Simulation summary

Compound  Symmetry  Functional  Remark  Energy of mixing ΔE_mix (reference states: Zr2TiGe2 and Nb2TiGe2, both in space group P4/mbm) [meV/atom]
orthorhombic Ti2NbZr3Ge4  Amm2  TPSS  doubtful: it includes the strain energy of another functional's geometry  6.004